Calculated properties

Crystal  System  Functional  Remark  Longest C-F bond length in the adsorbate [Å]
Cu(CF$_{3}$C(O)CC(CF$_{3}$)O) on the Cu(111) surface  -  rev-vdW-DF2  -  1.36
Zn(hfac) adsorbed on Ru(0001)  hfac: hexafluoroacetylacetonate  rev-vdW-DF2  some starts fell apart, so it may be short-lived  1.38